Calculated properties

Sc2PN (P4/mmm) was studied in PET-OMat-S (machine-learned potential), where its Debye temperature (elastic) equals 612.4 K.
A neutral N vacancy in Li7AuN2 (Cmmm) (40-atom cell, from the pure elements) was studied in r2SCAN+rVV10 (remark: doubtful), where its E_f equals 1.7 eV.
Within DFT (PBEsol), ordered Hf0.75Zr0.25RuCo4 (P-43m) is found to have a density of states N(E) averaged over approximately EF ± 0.4 eV of 1.289 states/eV per atom, an electron spin polarization in an energy window around EF of -46.14 %, a largest local magnetic moment (spin contribution) of 1.433 Bohr magnetons and a mixing energy relative to ZrRuCo4 and HfRuCo4 in the F-43m structure of -0.054 meV/atom.
ordered Ta0.25Nb0.75P (Cm) was studied in HSEsol, where its calculated occupied-unoccupied gap equals 0.000 eV.